Computed values

La4Te2SeS in P2/m
functional: HSE06
compression modulus: 67 GPa

cubic Co2ZnSi in Fm-3m
functional: PBEsol
compression modulus: 227 GPa

orthorhombic Hf3ZrAu4In2 in Amm2
functional: r2SCAN
compression modulus: 143 GPa

monoclinic Cu2B2S2TeSe in C2
functional: PBEsol
compression modulus: 103 GPa

tetragonal Ti2GeO6 in P42/mnm
functional: SevenNet-0+D3(BJ) (machine-learned potential)
compression modulus: 206 GPa

cubic NiCuAl2 in Fm-3m
functional: PBEsol
compression modulus: 155 GPa

monoclinic AuCu2Ag4In2 in Cm
functional: PBEsol
compression modulus: 117 GPa

orthorhombic K2HfH4F2 in Amm2
functional: PBEsol
compression modulus: 47 GPa

monoclinic Mg3Zn2CdSe3Te3 in Cm
functional: PBEsol
compression modulus: 47 GPa

triclinic Ta2Mo4C5 in P1
functional: PET-MAD-S 1.6 (machine-learned potential)
compression modulus: 206 GPa

tetragonal Y2Sc4InGaC2 in I4/mmm
functional: vdW-DF2
remark: doubtful: differences from other cells or methods may come from unequal k-meshes, smearings or other settings
compression modulus: 83 GPa

trigonal Co2PtNi9 in P-3m1
functional: r2SCAN
compression modulus: 214 GPa